Q: What does HSE06 on r2SCAN geometries give for an H atom (neighbours Zn at 1.73 Å (which has 3 O), Zn at 1.78 Å (3 O); nearest O at 2.88 and 2.93 Å) at interstitial H (charge -1; as H on metal; nearest metals Zn at 1.7 Å, Zn at 1.8 Å, Zn at 3.5 Å, Ga at 3.6 Å and In at 3.7 Å) in amorphous InGaZnO4 of low density (5.24 g/cm³) (remark: such values missed their lab check, which had only other elements; a learned potential made the glass; usually not the lowest form at this charge; includes a lasting rearrangement of the glass)?
A: The quadrupole coupling C_Q of ²H is 0.066 MHz and the field-gradient asymmetry η is 0.08.